DFT results

PET-OMat-S (machine-learned potential) predicts that ZrY<sub>2</sub>Mg<sub>6</sub> in P6/mmm has an atomic volume of 24.8 Å³/atom.
r2SCAN predicts that the (100) face of Ni<sub>2</sub>Co<sub>2</sub>Ru in C2/m (10.8 Å thick film) has a density of states within about 0.2 eV of the Fermi energy of 1.032 states/eV per atom, a DOS spin polarization near E<sub>F</sub> of -52.59 % and a highest spin moment of any atom of 2.014 μB.
PET-MAD-S 1.6 (machine-learned potential) gives ZnCuAs in P-3m1 a heat of formation of -0.05 eV per atom.
r2SCAN gives Ag<sub>2</sub>SrS<sub>2</sub> in P-3m1 a length of lattice vector a of 4.283 angstrom and a lattice constant c of 7.020 angstrom.
HSE06 gives a two-dimensional (2D) nanosheet of Mo<sub>3</sub>TaSe<sub>8</sub> in Pm (1-layer-thick film) a workfunction of 5.52 eV.
OFR2 gives Y4Ga3Al in Pmm2 a density of states within about 0.4 eV of the Fermi energy of 0.774 states/eV per atom.
PBEsol predicts that a neutral In-on-Au antisite (4-fold site) in Ca2Au3InAl4 in P-4m2 (30-atom cell, from the pure elements) has a formation energy E<sub>f</sub> of 0.78 eV.
OFR2 gives the Ta<sub>Sc</sub> defect in MoSc<sub>2</sub>Si<sub>2</sub> in P4/mbm (substitution level 1/12) (remark: doubtful: it includes the strain energy of another functional's geometry) a ΔE<sub>sub</sub> of 0.24 eV.